Simulation summary

Ta<sub>2</sub>NbN<sub>3</sub>(10-10) surface (#189), d<sub>slab</sub> = 9.0 Å by DFT (PBEsol) → mean NN distance 2.031 Å, distance between the top and bottom atomic planes of the slab 8.066 Å, shortest nearest-neighbor distance 1.959 Å
AgLiS(100) surface (#63), d<sub>slab</sub> = 9.0 Å by DFT (LDA) → ionisation energy 5.41 eV